Calculated properties

| crystal | case | functional | remark | result |
|---|---|---|---|---|
| clean W(110) surface | reaction Zr(NMe2)4 → C8H23N4Zr* + H* (by C-H scission; Zr(NMe2)4 = tetrakis(dimethylamido)zirconium) at a full inhibitor layer of (dimethylamino)trimethylsilane (bound by SiMe3(NMe2) → SiC5H14N* + ½ H2; 2.0 per nm²), less one molecule per cell,, 1.48 nm² supercell | r2SCAN+rVV10 | other bonds change too | length of the reacting C–H bond in the transition-state structure 1.43 Å; length of the reacting H–W bond in the transition-state structure 2.64 Å; length of the reacting C–W bond in the transition-state structure 2.92 Å |
| clean Ru(0001) surface | reaction Hf(NMe2)4 → C8H23HfN4* + H* (by C-H scission; Hf(NMe2)4 = tetrakis(dimethylamido)hafnium) at a full inhibitor layer of diethyl sulfide (bound by Et2S → C2H5S* + C2H5*; 2.5 per nm²), less one molecule per cell,, 1.57 nm² supercell | r2SCAN+rVV10 | the inhibitors move aside, over an unknown barrier | length of the reacting C–H bond in the transition-state structure 1.56 Å; length of the reacting H–Ru bond in the transition-state structure 2.12 Å; length of the reacting C–Ru bond in the transition-state structure 2.37 Å |
| clean Mo(110) surface | reaction Ru(tmm)(CO)3 → C7H5O3Ru* + H* (by C-H scission; Ru(tmm)(CO)3 = tricarbonyl(trimethylenemethane)ruthenium) at a full inhibitor layer of aniline (bound by aniline → C6H6N* + ½ H2; 2.6 per nm²), 1.54 nm² supercell | r2SCAN+rVV10 | the inhibitors move aside, over an unknown barrier | length of the reacting C–H bond in the transition-state structure 1.69 Å; length of the reacting H–Mo bond in the transition-state structure 2.10 Å; length of the reacting C–Mo bond in the transition-state structure 2.17 Å |
| clean Pt(111) surface | reaction Hf(NMe2)4 → C8H23HfN4* + H* (by C-H scission; Hf(NMe2)4 = tetrakis(dimethylamido)hafnium) at a full inhibitor layer of acetylacetone (enol) (bound by Hacac → C5H7O2* + ½ H2; 2.4 per nm²), 1.67 nm² supercell | r2SCAN+rVV10 | - | length of the reacting C–H bond in the transition-state structure 1.38 Å; length of the reacting H–Pt bond in the transition-state structure 1.77 Å; length of the reacting C–Pt bond in the transition-state structure 3.28 Å |
| clean Co(0001) surface | reaction Ru(tmm)(CO)3 → C7H5O3Ru* + H* (by C-H scission; Ru(tmm)(CO)3 = tricarbonyl(trimethylenemethane)ruthenium) at a full inhibitor layer of acetylacetone (enol) (bound by Hacac → C5H7O2* + ½ H2; 2.7 per nm²), 1.47 nm² supercell | r2SCAN+rVV10 | an unconfirmed saddle; the inhibitors move aside, over an unknown barrier | length of the reacting C–H bond in the transition-state structure 1.64 Å; length of the reacting H–Co bond in the transition-state structure 1.54 Å; length of the reacting C–Co bond in the transition-state structure 2.10 Å |
| clean (001) surface of C54-type TiSi₂ | reaction Hf(NMe2)4 → C8H23HfN4* + H* (by C-H scission; Hf(NMe2)4 = tetrakis(dimethylamido)hafnium) at a full inhibitor layer of butanal (bound by butanal → C4H7O* + H*; 3.8 per nm²), 1.57 nm² supercell | r2SCAN+rVV10 | an unconfirmed saddle; the inhibitors move aside, over an unknown barrier; the slab has a lower form | length of the reacting C–H bond in the transition-state structure 1.96 Å; length of the reacting H–Ti bond in the transition-state structure 1.90 Å; length of the reacting C–Si bond in the transition-state structure 3.17 Å |
| clean Cu(111) surface | reaction Hf(NMe2)4 → C8H23HfN4* + H* (by C-H scission; Hf(NMe2)4 = tetrakis(dimethylamido)hafnium) at a full inhibitor layer of methanethiol (bound by MeSH → CH3S* + ½ H2; 6.1 per nm²), less one molecule per cell,, 1.48 nm² supercell | r2SCAN+rVV10 | the inhibitors move aside, over an unknown barrier | length of the reacting C–H bond in the transition-state structure 1.92 Å; length of the reacting H–Cu bond in the transition-state structure 1.85 Å; length of the reacting C–Cu bond in the transition-state structure 3.01 Å |
| bare TiN(100) | reaction Mo(PhEt)2 → C16H19Mo* + H* (by C-H scission, on the surface's metal atoms; Mo(PhEt)2 = bis(ethylbenzene)molybdenum) at a full inhibitor layer of trimethoxy(propyl)silane (bound by Si(nPr)(OMe)3 → SiC5H13O2* + CH3O*; 1.7 per nm²), 1.78 nm² cell | r2SCAN+rVV10 | an unconfirmed saddle | length of the reacting C–H bond in the transition-state structure 1.73 Å; length of the reacting H–Ti bond in the transition-state structure 2.38 Å; length of the reacting C–Ti bond in the transition-state structure 2.31 Å |